revTPSS run on VTaNbC3 (No. 156), niobium-site hafnium (Hf_{Nb}), 1 in every 4 substituted (remark: doubtful: the cells may differ in a second way, such as a distortion that only some of them made, so their differences needn't come from the stated change) finished: near-Fermi-level density of states (DOS, window half-width ≈ 0.4 eV) = 0.362 states/eV per atom
r²SCAN run on Sn2Si3C4Ge (Cm), neutral Kr interstitial, 30-atom cell, from the pure elements finished: formation energy E_f = 6.76 eV
r²SCAN run on alpha-cadmium diphosphide, neutral phosphorus vacancy (V_{P}) (site 1 of 2), cell size N_atoms = 24 finished: maximum host-atom displacement = 0.352 Å
PBE run on YCuOTe (No. 156), (11-20) slab, 4.0 Å slab finished: average nearest-neighbour interatomic distance = 2.201 Å, z_max − z_min of the slab's atomic positions = 3.485 Å, minimum nearest-neighbour distance = 2.056 Å
PET-OMat-S (machine-learned potential) run on CoCuAl (No. 216) finished: Voigt–Reuss–Hill shear modulus = 3.72 GPa, E_Hill = 11.06 GPa, C11 = 121.3 GPa, C12 = 119.5 GPa, C44 = 8.59 GPa, Poisson's ratio (Voigt–Reuss–Hill average) = 0.485
PET-OMAD-S+D3(BJ) (machine-learned potential) run on Sb2Te3 (diantimony tritelluride) (No. 166), ultrathin sheet, number of layers: 3 finished: cleaving energy = 0.82 J m⁻²
PBE run on NiAgIn4 (I422), (100) surface, 10.2 Å film finished: specific surface energy = 0.47 J m⁻²
LDA run on NiCu2Au (No. 10) (remark: doubtful: the average over energy may be far from the value at the Fermi level itself, and can even change the other way) finished: near-Fermi-level density of states (DOS, window half-width ≈ 0.4 eV) = 0.593 states/eV per atom
PW91 run on ZrTaIr2Si2 (Pmn21), (100) surface, 7.8 Å film finished: workfunction = 4.57 eV
PBE run on InGa2Al3Te6, neutral Al-on-Ga antisite in a sheet, 36-atom cell finished: theoretical widest gap in the density of states around EF = 1.762 eV, theoretical energy of the lowest unoccupied state relative to the highest occupied state = 1.762 eV
LDA run on Pt (R-3m), neutral Pt vacancy, under +2.4% of biaxial strain in the (111) plane, 27-atom cell finished: near-Fermi-level density of states (DOS, window half-width ≈ 0.4 eV) = 1.429 states/eV per atom
PBE run on In2AlSb2As (No. 156), (11-20) slab, 6.6 Å slab finished: conduction band minimum below the vacuum level = 4.46 eV
PET-MAD-S 1.6+D3(BJ) (machine-learned potential) run on GeHfSiN4 (No. 11) finished: highest zone-center phonon frequency of the computed cell = 998.8 cm-1
PBEsol run on InAlPSb (R3m) finished: near-Fermi-level density of states (DOS, window half-width ≈ 0.4 eV) = 0.103 states/eV per atom
PBEsol run on WMo2, (010) surface slab, ~9 Å thick ({110} of the parent cubic lattice), outermost Mo replaced by Ru finished: near-Fermi-level density of states (DOS, window half-width ≈ 0.2 eV) = 1.155 states/eV per atom
PBE run on In2GaAlN4 (No. 160), (11-20) slab, 6.7 Å slab (remark: doubtful: it includes the strain energy of another functional's geometry) finished: specific surface energy = 1.27 J m⁻²
HSE03 run on Zn2STe (No. 156), (11-20) slab, 8.1 Å slab finished: theoretical band gap Eg = 2.76 eV [experiment: bulk ZnS0.5Te0.5 (alloy): band gap 2.36 eV]
PBE run on NbMo, (010) film, about 9 Å thick ({110} on the underlying cubic axes), with Re for the outermost Mo (remark: doubtful) finished: near-Fermi-level density of states (DOS, window half-width ≈ 0.2 eV) = 0.779 states/eV per atom
PET-OMat-S (machine-learned potential) run on Hf3ZrS8 (No. 164), neutral sulfur vacancy (V_{S}) (site 3 of 4), 36 atoms per supercell, pure elements as reference (remark: doubtful: it includes the strain energy of another functional's geometry) finished: formation energy E_f = 3.24 eV
PET-MAD-S 1.6 (machine-learned potential) run on TaVRu2 (No. 123) finished: bulk elastic modulus = 201 GPa
r²SCAN run on half-Heusler TaFeSb (No. 216), (110) slab, 18.9 Å slab (remark: doubtful) finished: workfunction = 4.14 eV
PET-OMat-S+D3(BJ) (machine-learned potential) run on In3GaTe2Se2 (No. 8) finished: bulk elastic modulus = 26 GPa
HSE06@PBE run on W2SSe3 (No. 12), ultrathin sheet, 1-layer slab (remark: doubtful) finished: conduction band minimum below the vacuum level = 3.43 eV
HSE06 run on SnGe2S2Se3Te, ultrathin sheet finished: theoretical band gap Eg = 0.00 eV